First-principles data

Task: estimate the DFT (PBEsol) result for the band of the O-H stretch of weakly hydrogen-bonded OH bonded to Si (one mode per cell) at the reacting site before the step O-MoCl4* + N2H4 → O-MoCl3(NHNH2)* + HCl (earlier: MoCl5 binds at O-H and loses Cl as HCl) on α-cristobalite SiO2(101) with 4.9 single silanols per nm² (1.6 nm² cell) (remark: such values missed their lab check in r2SCAN+rVV10).
Answer: harmonic frequency ω 3479 cm^-1

Q: What does DFT (PBEsol) give for the band of the bend of CH bonded to two C and two Mo (mixed with the C-C stretch of CH bonded to two C and two Mo; the 6th highest in wavenumber of 7 such; 4 modes per cell) at the reacting site before the step C5H5* → C5H4* + H* (earlier: Cp is adsorbed alone) on bare Mo(110) (1.1 nm² cell) (remark: such values missed their lab check in r2SCAN+rVV10)?
A: The ω_harm (intensity-weighted mean) is 872 cm^-1.

Q: What does DFT (PBEsol) give for the band of the wag of SiH2 bonded to two Ge (one mode per cell) at the reacting site before the step SiH2* → SiH* + H* (bridging neighbouring atoms of two dimers in one row (Ge and Ge)) on otherwise clean Si(001)-2×1, with its top layer of Ge (2.4 nm² cell)?
A: The harmonic frequency ω is 592 cm^-1.

Q: What does DFT (PBEsol) give for the band of the rock of CH3 bonded to Al (the lower in wavenumber of 2 such; 2 modes per cell) at the reacting site after the step O-H* + AlMe3 → O-AlMe2* + CH4 on amorphous InGaZnO4 surface model (OH coverage = 6.9 nm⁻²) (1.2 nm² supercell) (remark: such values missed their lab check in r2SCAN+rVV10; one small patch, and a learned potential made the glass; the product may have lower forms)?
A: The ω_harm (intensity-weighted mean) is 581 cm^-1.

Q: What does r²SCAN+rVV10 give for the band of the antisymmetric Si-C stretch of CH3 bonded to Si (mixed with the Al-O stretch of OH bonded to two Al; 2 modes per cell) at the reacting site before the step O-SiMe3* + Al2Me6 → O-Al2Me5* + SiMe4 (earlier: SiMe3(NMe2) binds at O-H and loses NMe2 as HNMe2) on hydroxylated α-Al2O3(0001) (15.3 bridging OH/nm²) (1.4 nm² supercell) (remark: such values missed their lab check in r2SCAN+rVV10)?
A: The ω_harm (intensity-weighted mean) is 666 cm^-1.

Q: What does rev-vdW-DF2 give for the band of the umbrella of CH3 bonded to C (2 modes per cell) at the reacting site after the step O-H* + AlEt3 → O-AlEt2* + C2H6 on hydroxylated m-HfO2(-111) (2.3 terminal OH and 2.3 μ-OH per nm²) (1.3 nm² supercell) (remark: such values missed their lab check in r2SCAN+rVV10; the product may have lower forms)?
A: The ω_harm (intensity-weighted mean) is 1343 cm^-1.

Q: What does RPBE at r²SCAN's lattice give for a F–Sn defect pair (F_i–Sn_Ga) in GaN (charge 0, Cs symmetry, local vibrational mode: the 3rd highest of 6, mostly of atoms other than the defect's F) (remark: may lie within the host's longitudinal optical band)?
A: The harmonic frequency ω is 776 cm^-1.

Q: What does r²SCAN+rVV10 give for the band of the antisymmetric N-H stretch of weakly hydrogen-bonded NH2 bonded to Hf and Si (one mode per cell) at the reacting site after the step N-Hf(NH2)(NEtMe)2* + NH3 → N-Hf(NH2)2(NEtMe)* + HNEtMe (earlier: Hf(NEtMe)4 binds at N-H and loses NEtMe as HNEtMe, then NH3 replaces the grafted group's NEtMe with NH2, releasing HNEtMe) on β-Si3N4(0001) with NH2 and NH coverages of 6.0 and 6.0 nm⁻² (1.5 nm² supercell) (remark: such values missed their lab check in r2SCAN+rVV10; the product may have lower forms)?
A: The harmonic frequency ω is 3536 cm^-1 and the harmonic freq. (deuterated, H → D) is 2601 cm^-1.